Simulation summary

Calculations on triclinic C₂₆H₁₀F₂N₄S₂ in P1̄ with r²SCAN+rVV10 yield a shortest C–H distance of 1.08 Å, a shortest C–N distance of 1.16 Å, a shortest C–F distance of 1.33 Å, a NN C–C separation of 1.35 Å and a shortest C–S distance of 1.73 Å.

With r²SCAN+rVV10, we obtain for monoclinic Rb₂CeAg₂S₄ in C2/m a shortest Ag–S distance of 2.51 Å, a shortest Ce–S distance of 2.75 Å and a shortest Rb–S distance of 3.35 Å.

Calculations on PbPaBr6 in R-3 with r²SCAN+rVV10 yield a shortest Pa–Br distance of 2.80 Å and a shortest Pb–Br distance of 3.02 Å.

Calculations on hexagonal Ti₅Sn in P6̄2m with r²SCAN yield a NN Ti–Ti separation of 2.86 Å and a shortest Ti–Sn distance of 2.90 Å.

Calculations on tetragonal Ta₄NiB in P4/mcc with r²SCAN yield a NN B–B separation of 2.43 Å, a NN Ni–Ni separation of 2.43 Å and a shortest Ta–B distance of 2.47 Å.

Calculations on monoclinic Na₂SbB₃O₈ in P2₁/c with r²SCAN yield a shortest B–O distance of 1.37 Å, a shortest Sb–O distance of 1.95 Å and a shortest Na–O distance of 2.36 Å.

With r²SCAN, we obtain for tetragonal Ta₄Nb₃Sn in P4/mmm a shortest Ta–Nb distance of 2.83 Å and a shortest Ta–Sn distance of 2.94 Å.

With r²SCAN, we obtain for triclinic K₂Cu(CO₃)(PO₄) in P1̄ a shortest C–O distance of 1.22 Å, a shortest P–O distance of 1.51 Å, a shortest Cu–O distance of 1.83 Å and a shortest K–O distance of 2.63 Å.

Calculations on KMg2Cd2As3 in R-3m with r²SCAN+rVV10 yield a shortest Mg–As distance of 2.59 Å, a shortest Cd–As distance of 2.62 Å and a shortest K–As distance of 3.38 Å.

With r²SCAN+rVV10, we obtain for monoclinic K₃TeCl in P2₁/m a shortest K–Cl distance of 3.04 Å and a shortest K–Te distance of 3.40 Å.

With r²SCAN, we obtain for triclinic PtCu₄Ag in P1̄ a NN Cu–Cu separation of 2.53 Å, a shortest Pt–Cu distance of 2.57 Å and a shortest Cu–Ag distance of 2.59 Å.

Calculations on monoclinic Cu₂AlBr₆ in C2/m with r²SCAN+U+rVV10 yield a shortest Cu–Br distance of 2.31 Å and a shortest Al–Br distance of 2.32 Å.

With r²SCAN, we obtain for tetragonal MnAuZn₂ in I4/mmm a shortest Au–Zn distance of 2.70 Å and a shortest Mn–Zn distance of 2.70 Å.

Calculations on cubic Ba₃Ir₄Sn₄ in I4̄3m with r²SCAN yield a shortest Ir–Sn distance of 2.64 Å and a shortest Ba–Sn distance of 3.39 Å.

Calculations on rhombohedral Sb₃As in R3̄m with r²SCAN+rVV10 yield a shortest Sb–As distance of 2.92 Å and a NN Sb–Sb separation of 3.04 Å.

Calculations on cubic Sc₄PtIn₁₂ in Im3̄m with r²SCAN yield a shortest Pt–In distance of 2.62 Å, a NN In–In separation of 3.03 Å and a shortest Sc–In distance of 3.25 Å.

With r²SCAN+U+rVV10, we obtain for trigonal Mn₃SBr₇ in P3 a shortest Mn–S distance of 2.39 Å and a shortest Mn–Br distance of 2.46 Å.

With r²SCAN, we obtain for Ca2TaPt3Ge4 in P-4m2 a shortest Pt–Ge distance of 2.51 Å, a shortest Ta–Ge distance of 2.62 Å and a shortest Ca–Ge distance of 3.18 Å.

With r²SCAN+rVV10, we obtain for monoclinic Tl₂PrPmSe₄ in P2/m a shortest Pm–Se distance of 2.95 Å, a shortest Pr–Se distance of 2.98 Å and a shortest Tl–Se distance of 3.29 Å.

With r²SCAN+U+rVV10, we obtain for monoclinic RbMnBr₄ in C2/c a shortest Mn–Br distance of 2.44 Å and a shortest Rb–Br distance of 3.41 Å.

With r²SCAN, we obtain for LaAcN2 in R-3m a shortest La–N distance of 2.68 Å and a shortest Ac–N distance of 2.74 Å.

With r²SCAN+rVV10, we obtain for rhombohedral Tl₄La₃CeSe₈ in R3̄m a shortest Ce–Se distance of 2.99 Å, a shortest La–Se distance of 3.01 Å and a shortest Tl–Se distance of 3.33 Å.

With r²SCAN, we obtain for monoclinic Zr₂Ti₃Ga₄ in P2₁/c a NN Ga–Ga separation of 2.51 Å, a shortest Ti–Ga distance of 2.57 Å and a shortest Zr–Ga distance of 2.77 Å.

Calculations on KTlPu2Br8 in P2/m with r²SCAN+rVV10 yield a shortest Pu–Br distance of 2.81 Å, a shortest K–Br distance of 3.19 Å and a shortest Tl–Br distance of 3.22 Å.